GaB4As5 (space group #44) | r²SCAN | ΔE_f -0.07 eV atom⁻¹
Ti5MnRh4 (space group P4/mmm) | PET-OMat-S (machine-learned potential) | ΔE_f -0.69 eV atom⁻¹
K4Ba4Hg4BiSb3 (space group #215) | LDA (remark: doubtful: it includes the strain energy of another functional's geometry) | ΔE_f -0.65 eV atom⁻¹
Hf2TaSe4Te2 (space group #12) | r²SCAN (remark: doubtful: it includes the strain energy of another functional's geometry) | ΔE_f -1.11 eV atom⁻¹
Ba3Mg2Zn (space group #123) | LDA (remark: doubtful: it includes the strain energy of another functional's geometry) | ΔE_f -0.05 eV atom⁻¹
BaMgPtGe2 (space group I-4m2) | HSE (remark: doubtful: it includes the strain energy of another functional's geometry) | ΔE_f -0.65 eV atom⁻¹
Ti3Pt3Ge2Si (space group #189) | r2SCAN-L | ΔE_f -0.76 eV atom⁻¹
BaAu3In3 (space group #59) | SevenNet-l3i5 (machine-learned potential) | ΔE_f -0.50 eV atom⁻¹
Sr2PbSnO6 (space group #14) | PBEsol+D3(BJ) (remark: doubtful: it includes the strain energy of another functional's geometry) | ΔE_f -2.21 eV atom⁻¹
ordered MgCo2As0.5P1.5 (space group #38) | r²SCAN | ΔE_f -0.46 eV atom⁻¹
GeTeSe (space group #14) | r2SCAN+D3(BJ) (remark: doubtful: it includes the strain energy of another functional's geometry) | ΔE_f -0.13 eV atom⁻¹
LaYGa2Al2 (space group P-3m1) | GGA-PBEsol | ΔE_f -0.60 eV atom⁻¹
InAl2N3 (space group #9) | r²SCAN | ΔE_f -1.07 eV atom⁻¹
PtAu4Ag (space group #36) | PET-OMAD-S (machine-learned potential) | ΔE_f 0.01 eV atom⁻¹
Bi2InS4I (space group C2/m) | LDA (remark: doubtful: it includes the strain energy of another functional's geometry) | ΔE_f -0.64 eV atom⁻¹
TiHf5Zr3 (space group P-62m) | OFR2 | ΔE_f 0.04 eV atom⁻¹
La3RuIn (space group P63/mmc) | GGA-PBEsol | ΔE_f -0.39 eV atom⁻¹
WInO4 (space group #14) | BLYP (remark: doubtful: it includes the strain energy of another functional's geometry) | ΔE_f -1.89 eV atom⁻¹
ordered Mg0.75Zn0.125Hg0.125Se0.75Te0.25 (space group #8) | r²SCAN | ΔE_f -1.15 eV atom⁻¹
SnGe2Se2Te (space group #36) | LDA (remark: doubtful: it includes the strain energy of another functional's geometry) | ΔE_f -0.16 eV atom⁻¹
BaPb2S3 (space group #164) | N12 (remark: doubtful: it includes the strain energy of another functional's geometry) | ΔE_f -0.93 eV atom⁻¹
Mn2RuAl5 (space group Imm2) | GGA-PBEsol | ΔE_f -0.36 eV atom⁻¹
Al4B2N2AsP3 (space group P1) | GGA-PBEsol | ΔE_f -0.56 eV atom⁻¹
SnPt3S8 (space group P-3m1) | PET-MAD-S 1.6+D3(BJ) (machine-learned potential) | ΔE_f -0.56 eV atom⁻¹
Ga2SnBi2 (space group #139) | r²SCAN | ΔE_f 0.20 eV atom⁻¹
ordered Cd0.25Hg0.75Se0.5Te0.5 (space group #160) | r2SCAN+SOC (remark: doubtful: it includes the strain energy of another functional's geometry) | ΔE_f -0.35 eV atom⁻¹
CaLaZn (space group I4mm) | HSE (remark: doubtful: it includes the strain energy of another functional's geometry) | ΔE_f -0.17 eV atom⁻¹
Ag3Ga2AlSe6 (space group I-4) | PET-OMat-S (machine-learned potential) | ΔE_f -0.51 eV atom⁻¹
ScNiSn (space group #62) | MACE-MPA-0 (machine-learned potential) | ΔE_f -0.63 eV atom⁻¹
NiAgCu2Al6 (space group #156) | PET-OMat-S (machine-learned potential) | ΔE_f -0.25 eV atom⁻¹
Co8P8Te5Se3 (space group P1) | SevenNet-0 (machine-learned potential) | ΔE_f -0.40 eV atom⁻¹
MnGa3 (space group #136) | LDA (remark: doubtful: it includes the strain energy of another functional's geometry) | ΔE_f -0.19 eV atom⁻¹